DFT results

amorphous multicomponent oxide with In, Ga and Zn cations in a mole ratio of 5:1:3, O atom (of a hydroxyl; neighbours Zn at 2.07 Å (which has 4 O), In at 2.19 Å (6 O), In at 2.29 Å (6 O); H at 0.987 Å; 0.99 Å from the defect) at interstitial H (charge -1; as a hydroxyl; nearest metals Zn at 2.4 Å, Zn at 2.4 Å, In at 2.7 Å, In at 2.7 Å and Ga at 2.7 Å) by r2SCAN ΔSCF (remark: a learned potential made the glass; it may ionize in a larger cell; metals trap two of the electrons, and in HSE06 such forms are almost never as stable as charge +1; without the cell's charged background, about 0.2 eV higher per unit of positive charge) → oxygen 1s core-level binding energy minus its mean value in the film without defects 1.91 eV
Σ19 (532)[-111] symmetric tilt grain boundary in CsCl-type NiAl by r2SCAN + Landauer transport (remark: this method missed its lab check on pure metals' clean boundaries; may depend on the cell's size) → area-normalized resistance 0.512 fΩ m², average probability of electron reflection 34.9 %, Landauer G/A 0.6817 ×10¹⁵ S/m²
OH-terminated amorphous Al2O3 (7.2 OH nm⁻²), reaction O-[C3H9Si]* + Mo(NtBu)2(NMe2)2 → O-Mo(NtBu)2(NMe2)* + [C3H9Si]NMe2 (Mo(NtBu)2(NMe2)2 = bis(tert-butylimido)bis(dimethylamido)molybdenum) at a full inhibitor layer of (dimethylamino)trimethylsilane (bound by SiMe3(NMe2) + H* → SiC3H9* + C2H7N; 2.7 per nm²), less one molecule per cell,, 1.11 nm² periodic slab model by r2SCAN+rVV10 (remark: not checked against measurements; crowded by its periodic images; one patch of a glass that a learned potential made; the slab has a lower form) → Ea from the adsorbed state 1.66 eV
LaIr4B4 (space group P42/n), r2SCAN structure by LAK + Boltzmann transport with a constant mean free path (remark: the same calculation in r2SCAN missed its lab check; so anisotropic that a polycrystal's value can lie far from the mean) → initial slope dρ_H/dB of the ordinary Hall resistivity for B ∥ a at 295 K (negative if electron-like) 4.90 ×10⁻¹⁰ m³/C, low-field ordinary Hall coefficient RH at 295 K for B ∥ c -34.7 ×10⁻¹⁰ m³/C, directional mean of the ordinary Hall coefficient for ωcτ ≪ 1 at 295 K (RH < 0 for electrons) -8.28 ×10⁻¹⁰ m³/C
P21/c-phase ZrO2 doped with germanium (6.25% of cations) and containing uncompensated oxygen vacancies (1.56% of oxygen sites), relaxed lattice parameters and positions (zero stress), one Zr30Ge2O63 SQS, no configurational averaging by LDA (remark: not checked against measurements) → energy above the polar orthorhombic phase (Pca2_1) -35.5 meV per formula unit
amorphous In-Zn mixed oxide with a molar In-to-Zn ratio of 1:2, Zn atom (bonded to 4 O; 3.97 Å from the defect) at an O vacancy holding two H (charge +2; as one H on metal and a hydroxyl; the missing O was bonded to 2 In and 2 Zn; nearest metals Zn at 1.9 Å, In at 2.0 Å, In at 2.3 Å, Zn at 3.0 Å and Zn at 3.5 Å) by LAK on r2SCAN geometries (remark: such values missed their lab check; a learned potential made the glass) → C_Q(⁶⁷Zn) 16.3 MHz
amorphous multicomponent oxide with In, Ga and Zn cations in a mole ratio of 1:2:1, Zn atom (neighbours O at 1.92, 1.95, 2.11 and 2.34 Å; H at 1.78 Å; nearest metal In at 3.22 Å; 1.78 Å from the defect) at interstitial H (charge 0; as H on metal; nearest metals Zn at 1.8 Å, Ga at 2.5 Å, Ga at 2.9 Å, Ga at 3.0 Å and Ga at 3.1 Å) by LAK on r2SCAN geometries (remark: a learned potential made the glass; this form is never the stable one in HSE06) → s-channel spin population in the atom's projector augmented-wave sphere -0.005 electrons, p-projected spin density integrated over the atomic PAW sphere 0.014 electrons, atomic d spin population ρd within the PAW radius 0.054 electrons
isolated neutral Ge–Pb atom pair, lowest electronic state found, classical scattering, repulsive part of the potential, vs. center-of-mass energy by scalar-relativistic ωB97M-V (remark: not checked against measurements) → diffusion cross section at 100 eV 4.88 Å², diffusion cross section at 300 eV 3.20 Å², diffusion cross section at 1000 eV 1.84 Å², diffusion cross section at 3000 eV 1.01 Å²
Ru(0001)-p(2×2)-O (θ = 1/4, hcp sites), surface Ru atom (bonded to H and 9 Ru, and to C of the adsorbate; 1.2 Å below the adsorbate-free surface's top heavy atom) beside intact adsorbed CH2, 0.99 nm⁻² coverage by r2SCAN+rVV10 → Ru–H bond length 1.83 Å, minimum bond distance r_min(Ru–Ru) 2.58 Å, longest Ru–Ru bond length 2.72 Å, length of the Ru-C bond to the adsorbed species 2.19 Å
aqueous oxidation of the Si-Si bond of Si(BH3⁻)(SiH3)(OH)-SiH3 (a cluster model of silicon with boron) by H2O2, 3 additional explicit water molecules, 1 M etchant, single-step oxidation by PBE0-D3(BJ)/SMD//B3LYP-D4 (remark: this method missed its lab check) → ΔG(separated reactants → reactant complex) at 25 °C 10.9 kJ/mol, Gibbs energy of the transition state relative to the separated reactants (2 Si-O bonds form, Si-Si breaks, O-O breaks and 5 H transfers, 25 °C) 111.3 kJ/mol, Gibbs energy ΔG of the post-reactive complex relative to the reactants at infinite separation (25 °C) -483.7 kJ/mol
hole-induced peroxide defect (self-trapped holes, net charge +2) in amorphous In-Ga-Zn oxide of atomic ratio In:Ga:Zn = 1:1:2, on atoms within a few angstroms of one oxygen site at the valence band top, originally bonded to gallium at 1.84 Å and zinc at 1.91 and 1.97 Å by r2SCAN (remark: a learned potential made the glass; not checked against measurements, and a related check on crystals missed; one site in one model; the holes would rather be in the valence band) → Ec − ε(2+/0) 1.56 eV, ε(2+/0) − Ev -0.27 eV
aqueous cleavage of the Si-O bond of Si(OH)2F-OSiH3 (a cluster model of SiO2) by water (helped by acetic acid), associative pathway, 3 additional explicit waters, etchant concentration 1 mol/L by r2SCAN-D4/SMD//B3LYP-D4 (remark: this method missed its lab check) → ΔG(TS4) vs. separated reactants (Si–O cleavage, 25 °C) 50.5 kJ/mol, Gibbs energy ΔG of the post-reactive complex relative to the reactants at infinite separation (25 °C) 13.5 kJ/mol
monoclinic hafnia (space group P2_1/c), oxygen monovacancy (V_O), four-coordinate oxygen site, q = 0 by r2SCAN (remark: a lower structure may have been missed; this charge state may not be the stable one) → d(vacancy–Hf) for the closest Hf 2.12 Å, separation between the vacant lattice site and the 2nd closest neighboring hafnium atom 2.14 Å, distance from the vacancy site to the 3rd–4th closest Hf atoms 2.23 Å, vacancy–O distance (2 nearest O atoms) 2.50 Å, distance of the 3rd closest oxygen atom from the vacancy center 2.58 Å
amorphous In-Ga-Zn oxide (In:Ga:Zn = 2:1:3), Zn atom (bonded to 5 O; 2.91 Å from the defect) at an O vacancy (charge 0; the missing O was bonded to 2 In, 1 Ga and 1 Zn; nearest metals Ga at 1.7 Å, In at 2.1 Å, In at 2.4 Å, Zn at 2.7 Å and Zn at 2.9 Å) by LAK on r2SCAN geometries (remark: such values missed their lab check; a learned potential made the glass; it may ionize in a larger cell) → C_Q(⁶⁷Zn) 20.3 MHz
gas-phase reaction SnMe3(vinyl) → SnHMe3 + C2H2 by transition-state theory on r2SCAN-D4//PBE0-D3(BJ) (remark: not checked against measurements) → lg(k∞/s⁻¹) at T = 200 °C -20.4, lg(k∞/s⁻¹) at T = 300 °C -14.4, lg(k∞/s⁻¹) at T = 400 °C -10.2
phosphorus substituted for silicon at the coherent interface between C54-phase TiSi2(001) and oxygen-terminated alpha-quartz SiO2(0001), substituting for Si 1.3 Å from the interface plane, one solute atom per 0.59 nm², matched at 1:1 surface cells, rotated by 0.1°, SiO2 strained by -2.9% and -3.4%, with a the shortest axis and c the longest by r2SCAN (remark: not checked against measurements; an idealized interface, with no sites tried inside the SiO2) → impurity segregation energy with respect to a substitutional lattice site in bulk TiSi2 (negative if bound) 0.04 eV